| Compound | Symmetry | Case | Method | Result |
|---|---|---|---|---|
| PdPtAgGa | I4/mmm | under biaxial strain of -2% in the (001) plane | vdW-DF-cx | DOS within ~0.2 eV of EF 0.245 states/eV per atom |
| Zr2Zn3Si | Pmm2 | fixed Zr2Zn3Ga cell | r2SCAN | DOS within ~0.2 eV of EF 0.408 states/eV per atom |
| Ba2CaAl | P4mm | - | vdW-DF-C09 | DOS within ~0.2 eV of EF 1.125 states/eV per atom; average band velocity magnitude at EF 2.960 10⁵ m/s |
| Zr2MoB6 | P6/mmm | - | r2SCAN | DOS within ~0.2 eV of EF 0.385 states/eV per atom |
| MgTlO6Cl | P312 | - | WC | DOS within ~0.2 eV of EF 0.500 states/eV per atom |
| TiSTe | P-3m1 | - | r2SCAN | DOS within ~0.2 eV of EF 0.448 states/eV per atom |
| Ag4AuSn | C2 | -3.6% [001] uniaxial strain | HSE06 | DOS within ~0.2 eV of EF 0.233 states/eV per atom; axial stress under uniaxial loading (tensile positive) -1.120 GPa |
| NiAs-type ScTe | P63/mmc | - | optB88-vdW | DOS within ~0.2 eV of EF 0.889 states/eV per atom |
| Ca4Ag | I4/m | - | PBEsol | DOS within ~0.2 eV of EF 1.025 states/eV per atom; VRH shear modulus G 7.06 GPa; E_VRH 19.19 GPa; second-order elastic constant C11 30.35 GPa; second-order elastic constant C12 20.92 GPa; second-order elastic constant C13 13.53 GPa |
| WRh | P4/mmm | - | LAK | DOS within ~0.2 eV of EF 0.458 states/eV per atom; average band velocity magnitude at EF 7.440 10⁵ m/s |
| dihafnium sulfide | P-3m1 | - | HSE06 | DOS within ~0.2 eV of EF 0.208 states/eV per atom; average band velocity magnitude at EF 6.322 10⁵ m/s |
| LaNiAl4Ge2 | R-3m | +2% biaxial strain in the (0001) plane | r2SCAN | DOS within ~0.2 eV of EF 0.217 states/eV per atom; E(ε) − E(0) 9.253 meV per atom; mean in-plane stress (negative in compression) 3.692 GPa |
| LaAg4Zn2 | I4/mmm | - | r2SCAN+D3(BJ)-ATM+SOC | DOS within ~0.2 eV of EF 0.459 states/eV per atom |
| Mg2PtPd | P4/mmm | - | PBEsol | DOS within ~0.2 eV of EF 0.218 states/eV per atom; average band velocity magnitude at EF 11.11 10⁵ m/s; VRH shear modulus G 53.25 GPa; E_VRH 139.2 GPa; second-order elastic constant C11 194.6 GPa; second-order elastic constant C12 66.63 GPa |
| CrRh | Pmma | at p = 4 GPa | r2SCAN | DOS within ~0.2 eV of EF 0.986 states/eV per atom; average band velocity magnitude at EF 3.636 10⁵ m/s |
| SrTiPt | P4/nmm | - | LDA | DOS within ~0.2 eV of EF 0.997 states/eV per atom |